ωB97M-V//r²SCAN+rVV10 predicts that the reaction [C5H7O2]* + Ru(tmm)(CO)3 → [C5H7O2]Ru(tmm)(CO)2* + CO (Ru(tmm)(CO)3 = tricarbonyl(trimethylenemethane)ruthenium) at a full inhibitor layer of acetylacetone (enol) (bound by Hacac + OH* → C5H7O2* + H2O; 3.6 per nm²) on a-Al₂O₃ slab with 7.2 surface OH per nm² (1.11 nm² supercell) (remark: not checked against measurements; an unconfirmed saddle; one patch of a glass that a learned potential made; the slab has a lower form) has an energy of the transition state with respect to the separated reactants of 1.11 eV and an ETS − EIS, with the adsorbed state as initial state (IS) of 1.76 eV. PBEsol on HSE06 geometries gives a scandium-on-silicon substitution (Sc_Si) in alpha-quartz silica (charge 0, spin 1/2, about C1 symmetry, nucleus: O with 2 Si at 1.60 to 1.63 Å, 2.52 Å from the atom with the most spin) (remark: HSE06, which gave the structure, may spread the hole too far) a ¹⁷O A_iso of -1.76 MHz, an anisotropic part b of the ¹⁷O hyperfine interaction (A∥ = a_iso + 2b) of -16.6 MHz, a ¹⁷O nuclear quadrupole coupling e²Qq/h of -4.72 MHz and an atomic spin population (Voronoi partitioning) of 0.100 electrons. transition-state theory on optB88-vdW//r²SCAN+rVV10 gives benzenethiol adsorbed on amorphous HfO2 with 6.7 OH per nm² (1.19 nm² cell, gas at 10 Pa) (remark: not checked against measurements; one patch of a glass that a learned potential made) a log10 θeq of the intact molecule at 250 °C, neglecting reactions of -3.6. dielectric-dependent range-separated hybrid r²SCAN gives W-site Mo in free-standing 2H-WS₂ single layer a ground-state charge for electron chemical potential at midgap of 0.00 e and a sole thermodynamically stable charge of 0.00 e. r2SCAN gives N_O in a-InGaZnO₄ (threefold O site in the pristine host, with Ga at 1.84 Å, Zn at 1.96 Å and In at 2.19 Å) (remark: a learned potential made the glass; not checked against measurements, and a related check on crystals missed; a single hole may be bound too weakly; one site in one model; includes a lasting rearrangement of the glass) an effective correlation energy U of 0.93 eV. r²SCAN+rVV10 predicts that wurtzite AlN with Ca on 12.5% of the cation sites and Si on 12.5% of the cation sites (stress-free, one quasi-random Al36Ca6Si6N48 cell, uniform polarization reversal through the layered hexagonal structure) (remark: not checked against measurements) has a polarisation switching barrier of 273.7 meV per formula unit, an E_reversed − E_initial (dopants fixed in place) of -7.2 meV per formula unit and a half of the polarisation reversal 2P_s along the c-axis of 129.8 μC/cm². r2SCAN predicts that MoPt₂Si₃ in Pmc2₁ (crystal structure from r2SCAN, cell edges a, c, b in order of increasing length) has a G/A (ballistic) across (001) of 0.346 ×10¹⁵ S/m², a G/A (ballistic) across (100) of 0.318 ×10¹⁵ S/m², a G/A (ballistic) across (010) of 0.189 ×10¹⁵ S/m², a G/A (ballistic) across (110) of 0.304 ×10¹⁵ S/m², a G/A (ballistic) across (101) of 0.354 ×10¹⁵ S/m² and a G/A (ballistic) across (011) of 0.306 ×10¹⁵ S/m². PBEsol + Landauer transport predicts that RuAl (CsCl structure) Σ3 (112)[11̄0] STGB containing P substituted for Ru (segregant areal density 4.59 nm^-2) (remark: the same calculation in r2SCAN missed its lab check on pure metals' clean boundaries; the solute changed the boundary's structure; may not be converged) has an excess specific resistance relative to the clean boundary of 1.44 fΩ m², an AR of 2.06 fΩ m², a ⟨R⟩, average electron reflection probability of 73.8 % and a ballistic Landauer conductance per unit area of 0.3576 ×10¹⁵ S/m².